Compound; Symmetry; Case; Method; Remark; Result
TlK; P6₃/mmc; hole-type charge carriers; r2SCAN with spin–orbit coupling; The undoped crystal's own electrons and holes change the coefficient by 10 μV/K or more up to 10²⁰ per cm³ at 300 K, up to 10²⁰ at 600 K and up to 10²⁰ at 900 K, and the second set's often at heavier doping and lower temperature too. Those values, of which some even have their sign reversed, hang on the overlap, and on giving electrons and holes the same relaxation time. r2SCAN can close a real gap. HSE06 gives these bands no gap; "900 K Seebeck coefficient when doped to 1e+18 carriers per cubic centimeter -1 μV/K; 900 K Seebeck coefficient when doped to 1e+19 carriers per cubic centimeter 4 μV/K; 900 K Seebeck coefficient when doped to 1e+20 carriers per cubic centimeter 51 μV/K; 900 K Seebeck coefficient when doped to 1e+21 carriers per cubic centimeter 108 μV/K"
ZnBa₃ON₂; P4/mmm; conduction electrons; HSE06 with spin–orbit coupling; -; "900 K Seebeck coefficient when doped to 1e+18 carriers per cubic centimeter -633 μV/K; 900 K Seebeck coefficient when doped to 1e+19 carriers per cubic centimeter -443 μV/K; 900 K Seebeck coefficient when doped to 1e+20 carriers per cubic centimeter -250 μV/K; 900 K Seebeck coefficient when doped to 1e+21 carriers per cubic centimeter -95 μV/K"
o-LiBH₄; -; hole-type charge carriers; r2SCAN with spin–orbit coupling; -; "900 K Seebeck coefficient when doped to 1e+18 carriers per cubic centimeter 871 μV/K; 900 K Seebeck coefficient when doped to 1e+19 carriers per cubic centimeter 673 μV/K; 900 K Seebeck coefficient when doped to 1e+20 carriers per cubic centimeter 475 μV/K; 900 K Seebeck coefficient when doped to 1e+21 carriers per cubic centimeter 282 μV/K"
GaCo₄CuS₈; F-43m; conduction electrons; r2SCAN with spin–orbit coupling; The undoped crystal's own electrons and holes change the coefficient by 10 μV/K or more up to 10¹⁸ per cm³ at 600 K and up to 10¹⁹ at 900 K, and the second set's often at heavier doping and lower temperature too. Those values hang on the gap, and on giving electrons and holes the same relaxation time. r2SCAN usually makes a gap too narrow. HSE06 gives these bands a gap of 1.56 eV; "900 K Seebeck coefficient when doped to 1e+18 carriers per cubic centimeter -411 μV/K; 900 K Seebeck coefficient when doped to 1e+19 carriers per cubic centimeter -501 μV/K; 900 K Seebeck coefficient when doped to 1e+20 carriers per cubic centimeter -404 μV/K; 900 K Seebeck coefficient when doped to 1e+21 carriers per cubic centimeter -212 μV/K"
Sc₂O₂S; P-3m1; conduction electrons; r2SCAN with spin–orbit coupling; -; "900 K Seebeck coefficient when doped to 1e+18 carriers per cubic centimeter -675 μV/K; 900 K Seebeck coefficient when doped to 1e+19 carriers per cubic centimeter -477 μV/K; 900 K Seebeck coefficient when doped to 1e+20 carriers per cubic centimeter -282 μV/K; 900 K Seebeck coefficient when doped to 1e+21 carriers per cubic centimeter -112 μV/K"
Ga3AlN4; Pm; electrons; HSE06 with spin–orbit coupling; -; "900 K Seebeck coefficient when doped to 1e+18 carriers per cubic centimeter -452 μV/K; 900 K Seebeck coefficient when doped to 1e+19 carriers per cubic centimeter -259 μV/K; 900 K Seebeck coefficient when doped to 1e+20 carriers per cubic centimeter -98 μV/K"
PbZr3O7; P21/m; holes; r2SCAN with spin–orbit coupling; -; "900 K Seebeck coefficient when doped to 1e+18 carriers per cubic centimeter 744 μV/K; 900 K Seebeck coefficient when doped to 1e+19 carriers per cubic centimeter 545 μV/K; 900 K Seebeck coefficient when doped to 1e+20 carriers per cubic centimeter 347 μV/K; 900 K Seebeck coefficient when doped to 1e+21 carriers per cubic centimeter 147 μV/K"
Al₂ScCON; R-3m; conduction electrons; r2SCAN with spin–orbit coupling; The undoped crystal's own electrons and holes change the coefficient by 10 μV/K or more up to 10¹⁹ per cm³ at 600 K and up to 10²⁰ at 900 K, and the second set's often at heavier doping and lower temperature too. Those values, of which some even have their sign reversed, hang on the gap, and on giving electrons and holes the same relaxation time. r2SCAN usually makes a gap too narrow. HSE06 gives these bands a gap of 1.08 eV; "900 K Seebeck coefficient when doped to 1e+18 carriers per cubic centimeter 147 μV/K; 900 K Seebeck coefficient when doped to 1e+19 carriers per cubic centimeter 98 μV/K; 900 K Seebeck coefficient when doped to 1e+20 carriers per cubic centimeter -266 μV/K; 900 K Seebeck coefficient when doped to 1e+21 carriers per cubic centimeter -210 μV/K"
AgSn₂P₃O₁₂; R-3c; hole-type charge carriers; r2SCAN with spin–orbit coupling; The holes are so heavy that they may hop rather than move in bands, which the calculation assumes; "900 K Seebeck coefficient when doped to 1e+18 carriers per cubic centimeter 796 μV/K; 900 K Seebeck coefficient when doped to 1e+19 carriers per cubic centimeter 597 μV/K; 900 K Seebeck coefficient when doped to 1e+20 carriers per cubic centimeter 398 μV/K; 900 K Seebeck coefficient when doped to 1e+21 carriers per cubic centimeter 198 μV/K"
BaPtTeO6; P312; holes; r2SCAN with spin–orbit coupling; The holes are so heavy that they may hop rather than move in bands, which the calculation assumes; "900 K Seebeck coefficient when doped to 1e+18 carriers per cubic centimeter 838 μV/K; 900 K Seebeck coefficient when doped to 1e+19 carriers per cubic centimeter 640 μV/K; 900 K Seebeck coefficient when doped to 1e+20 carriers per cubic centimeter 441 μV/K; 900 K Seebeck coefficient when doped to 1e+21 carriers per cubic centimeter 242 μV/K"
CsTeF₅; Pnma; hole-type charge carriers; HSE06 with spin–orbit coupling; The holes are so heavy that they may hop rather than move in bands, which the calculation assumes; "900 K Seebeck coefficient when doped to 1e+18 carriers per cubic centimeter 840 μV/K; 900 K Seebeck coefficient when doped to 1e+19 carriers per cubic centimeter 642 μV/K; 900 K Seebeck coefficient when doped to 1e+20 carriers per cubic centimeter 443 μV/K; 900 K Seebeck coefficient when doped to 1e+21 carriers per cubic centimeter 244 μV/K"
HfCu₄Te₄; I-42m; conduction electrons; r2SCAN with spin–orbit coupling; The undoped crystal's own electrons and holes change the coefficient by 10 μV/K or more up to 10¹⁸ per cm³ at 900 K, and the second set's often at heavier doping and lower temperature too. Those values hang on the gap, and on giving electrons and holes the same relaxation time. r2SCAN usually makes a gap too narrow. HSE06 gives these bands a gap of 1.88 eV; "900 K Seebeck coefficient when doped to 1e+18 carriers per cubic centimeter -709 μV/K; 900 K Seebeck coefficient when doped to 1e+19 carriers per cubic centimeter -522 μV/K; 900 K Seebeck coefficient when doped to 1e+20 carriers per cubic centimeter -325 μV/K; 900 K Seebeck coefficient when doped to 1e+21 carriers per cubic centimeter -144 μV/K"
zircon VDyO₄; -; conduction electrons; DFT-HSE06; -; "900 K Seebeck coefficient when doped to 1e+18 carriers per cubic centimeter -652 μV/K; 900 K Seebeck coefficient when doped to 1e+19 carriers per cubic centimeter -454 μV/K; 900 K Seebeck coefficient when doped to 1e+20 carriers per cubic centimeter -260 μV/K; 900 K Seebeck coefficient when doped to 1e+21 carriers per cubic centimeter -98 μV/K"
ZnSrBaP₂; Cmc2₁; conduction electrons; r2SCAN with spin–orbit coupling; The undoped crystal's own electrons and holes change the coefficient by 10 μV/K or more up to 10¹⁸ per cm³ at 900 K, and the second set's often at heavier doping and lower temperature too. Those values hang on the gap, and on giving electrons and holes the same relaxation time. r2SCAN usually makes a gap too narrow. HSE06 gives these bands a gap of 1.28 eV; "900 K Seebeck coefficient when doped to 1e+18 carriers per cubic centimeter -529 μV/K; 900 K Seebeck coefficient when doped to 1e+19 carriers per cubic centimeter -363 μV/K; 900 K Seebeck coefficient when doped to 1e+20 carriers per cubic centimeter -182 μV/K; 900 K Seebeck coefficient when doped to 1e+21 carriers per cubic centimeter -70 μV/K"
Ag₃N₅O₆; Cmc2₁; hole-type charge carriers; HSE06 with spin–orbit coupling; -; "900 K Seebeck coefficient when doped to 1e+18 carriers per cubic centimeter 782 μV/K; 900 K Seebeck coefficient when doped to 1e+19 carriers per cubic centimeter 584 μV/K; 900 K Seebeck coefficient when doped to 1e+20 carriers per cubic centimeter 386 μV/K; 900 K Seebeck coefficient when doped to 1e+21 carriers per cubic centimeter 188 μV/K"
Hg4Te3Se; Pmn21; holes; HSE06 with spin–orbit coupling; -; "900 K Seebeck coefficient when doped to 1e+18 carriers per cubic centimeter -67 μV/K; 900 K Seebeck coefficient when doped to 1e+19 carriers per cubic centimeter -18 μV/K; 900 K Seebeck coefficient when doped to 1e+20 carriers per cubic centimeter 168 μV/K; 900 K Seebeck coefficient when doped to 1e+21 carriers per cubic centimeter 69 μV/K"
alpha-Li₃N; -; conduction electrons; HSE06 with spin–orbit coupling; -; "900 K Seebeck coefficient when doped to 1e+18 carriers per cubic centimeter -631 μV/K; 900 K Seebeck coefficient when doped to 1e+19 carriers per cubic centimeter -434 μV/K; 900 K Seebeck coefficient when doped to 1e+20 carriers per cubic centimeter -246 μV/K; 900 K Seebeck coefficient when doped to 1e+21 carriers per cubic centimeter -93 μV/K"
Ti₂La₂O₅Se₂; C2/m; hole-type charge carriers; HSE06 with spin–orbit coupling; -; "900 K Seebeck coefficient when doped to 1e+18 carriers per cubic centimeter 580 μV/K; 900 K Seebeck coefficient when doped to 1e+19 carriers per cubic centimeter 383 μV/K; 900 K Seebeck coefficient when doped to 1e+20 carriers per cubic centimeter 192 μV/K; 900 K Seebeck coefficient when doped to 1e+21 carriers per cubic centimeter 87 μV/K"
AlSiP₃; Pnma; hole-type charge carriers; r2SCAN with spin–orbit coupling; The undoped crystal's own electrons and holes change the coefficient by 10 μV/K or more up to 10¹⁸ per cm³ at 600 K and up to 10¹⁹ at 900 K, and the second set's often at heavier doping and lower temperature too. Those values hang on the gap, and on giving electrons and holes the same relaxation time. r2SCAN usually makes a gap too narrow. HSE06 gives these bands a gap of 0.87 eV; "900 K Seebeck coefficient when doped to 1e+18 carriers per cubic centimeter 14 μV/K; 900 K Seebeck coefficient when doped to 1e+19 carriers per cubic centimeter 322 μV/K; 900 K Seebeck coefficient when doped to 1e+20 carriers per cubic centimeter 232 μV/K; 900 K Seebeck coefficient when doped to 1e+21 carriers per cubic centimeter 58 μV/K"
BaGe; Cmcm; hole-type charge carriers; HSE06 with spin–orbit coupling; -; "900 K Seebeck coefficient when doped to 1e+18 carriers per cubic centimeter -16 μV/K; 900 K Seebeck coefficient when doped to 1e+19 carriers per cubic centimeter -15 μV/K; 900 K Seebeck coefficient when doped to 1e+20 carriers per cubic centimeter -12 μV/K; 900 K Seebeck coefficient when doped to 1e+21 carriers per cubic centimeter 15 μV/K"
CaFe2O4-type Y₂SrO₄; -; conduction electrons; r2SCAN with spin–orbit coupling; -; "900 K Seebeck coefficient when doped to 1e+18 carriers per cubic centimeter -617 μV/K; 900 K Seebeck coefficient when doped to 1e+19 carriers per cubic centimeter -420 μV/K; 900 K Seebeck coefficient when doped to 1e+20 carriers per cubic centimeter -227 μV/K; 900 K Seebeck coefficient when doped to 1e+21 carriers per cubic centimeter -70 μV/K"
cubic HfO₂; -; conduction electrons; HSE06 with spin–orbit coupling; -; "900 K Seebeck coefficient when doped to 1e+18 carriers per cubic centimeter -733 μV/K; 900 K Seebeck coefficient when doped to 1e+19 carriers per cubic centimeter -535 μV/K; 900 K Seebeck coefficient when doped to 1e+20 carriers per cubic centimeter -340 μV/K; 900 K Seebeck coefficient when doped to 1e+21 carriers per cubic centimeter -168 μV/K"
Cu₃NaTe₂; R-3m; conduction electrons; r2SCAN with spin–orbit coupling; The undoped crystal's own electrons and holes change the coefficient by 10 μV/K or more up to 10¹⁸ per cm³ at 600 K and up to 10¹⁹ at 900 K, and the second set's often at heavier doping and lower temperature too. Those values hang on the gap, and on giving electrons and holes the same relaxation time. r2SCAN usually makes a gap too narrow. HSE06 gives these bands a gap of 0.79 eV; "900 K Seebeck coefficient when doped to 1e+18 carriers per cubic centimeter -242 μV/K; 900 K Seebeck coefficient when doped to 1e+19 carriers per cubic centimeter -266 μV/K; 900 K Seebeck coefficient when doped to 1e+20 carriers per cubic centimeter -194 μV/K"
AuNaSe₂; P2₁/c; hole-type charge carriers; r2SCAN with spin–orbit coupling; The undoped crystal's own electrons and holes change the coefficient by 10 μV/K or more up to 10¹⁹ per cm³ at 900 K, and the second set's often at heavier doping and lower temperature too. Those values hang on the gap, and on giving electrons and holes the same relaxation time. r2SCAN usually makes a gap too narrow. HSE06 gives these bands a gap of 1.56 eV; "900 K Seebeck coefficient when doped to 1e+18 carriers per cubic centimeter 109 μV/K; 900 K Seebeck coefficient when doped to 1e+19 carriers per cubic centimeter 567 μV/K; 900 K Seebeck coefficient when doped to 1e+20 carriers per cubic centimeter 391 μV/K; 900 K Seebeck coefficient when doped to 1e+21 carriers per cubic centimeter 197 μV/K"
8H-ZnS; -; conduction electrons; r2SCAN with spin–orbit coupling; -; "900 K Seebeck coefficient when doped to 1e+18 carriers per cubic centimeter -440 μV/K; 900 K Seebeck coefficient when doped to 1e+19 carriers per cubic centimeter -250 μV/K; 900 K Seebeck coefficient when doped to 1e+20 carriers per cubic centimeter -94 μV/K"
elpasolite Cs2KScCl6; Fm-3m; holes; HSE06 with spin–orbit coupling; -; "900 K Seebeck coefficient when doped to 1e+18 carriers per cubic centimeter 831 μV/K; 900 K Seebeck coefficient when doped to 1e+19 carriers per cubic centimeter 632 μV/K; 900 K Seebeck coefficient when doped to 1e+20 carriers per cubic centimeter 434 μV/K; 900 K Seebeck coefficient when doped to 1e+21 carriers per cubic centimeter 236 μV/K"
Bi₆Ca₄O₁₃; Amm2; conduction electrons; HSE06 with spin–orbit coupling; -; "900 K Seebeck coefficient when doped to 1e+18 carriers per cubic centimeter -635 μV/K; 900 K Seebeck coefficient when doped to 1e+19 carriers per cubic centimeter -436 μV/K; 900 K Seebeck coefficient when doped to 1e+20 carriers per cubic centimeter -238 μV/K; 900 K Seebeck coefficient when doped to 1e+21 carriers per cubic centimeter -53 μV/K"
Bi₂Ba₂S₅; C2/m; conduction electrons; r2SCAN with spin–orbit coupling; The undoped crystal's own electrons and holes change the coefficient by 10 μV/K or more up to 10¹⁸ per cm³ at 900 K, and the second set's often at heavier doping and lower temperature too. Those values hang on the gap, and on giving electrons and holes the same relaxation time. r2SCAN usually makes a gap too narrow. HSE06 gives these bands a gap of 1.28 eV; "900 K Seebeck coefficient when doped to 1e+18 carriers per cubic centimeter -552 μV/K; 900 K Seebeck coefficient when doped to 1e+19 carriers per cubic centimeter -476 μV/K; 900 K Seebeck coefficient when doped to 1e+20 carriers per cubic centimeter -286 μV/K; 900 K Seebeck coefficient when doped to 1e+21 carriers per cubic centimeter -112 μV/K"
Al₂CaGe₂O₈; P-3; conduction electrons; r2SCAN with spin–orbit coupling; -; "900 K Seebeck coefficient when doped to 1e+18 carriers per cubic centimeter -534 μV/K; 900 K Seebeck coefficient when doped to 1e+19 carriers per cubic centimeter -337 μV/K; 900 K Seebeck coefficient when doped to 1e+20 carriers per cubic centimeter -156 μV/K"
Hf₃O₃N₂; Cmc2₁; hole-type charge carriers; r2SCAN with spin–orbit coupling; -; "900 K Seebeck coefficient when doped to 1e+18 carriers per cubic centimeter 806 μV/K; 900 K Seebeck coefficient when doped to 1e+19 carriers per cubic centimeter 608 μV/K; 900 K Seebeck coefficient when doped to 1e+20 carriers per cubic centimeter 409 μV/K; 900 K Seebeck coefficient when doped to 1e+21 carriers per cubic centimeter 211 μV/K"
Ti₂SrO₅; Cmcm; conduction electrons; HSE06 with spin–orbit coupling; -; "900 K Seebeck coefficient when doped to 1e+18 carriers per cubic centimeter -765 μV/K; 900 K Seebeck coefficient when doped to 1e+19 carriers per cubic centimeter -567 μV/K; 900 K Seebeck coefficient when doped to 1e+20 carriers per cubic centimeter -369 μV/K; 900 K Seebeck coefficient when doped to 1e+21 carriers per cubic centimeter -180 μV/K"
WSnO₄; P2₁/c; hole-type charge carriers; r2SCAN with spin–orbit coupling; -; "900 K Seebeck coefficient when doped to 1e+18 carriers per cubic centimeter 752 μV/K; 900 K Seebeck coefficient when doped to 1e+19 carriers per cubic centimeter 554 μV/K; 900 K Seebeck coefficient when doped to 1e+20 carriers per cubic centimeter 355 μV/K; 900 K Seebeck coefficient when doped to 1e+21 carriers per cubic centimeter 158 μV/K"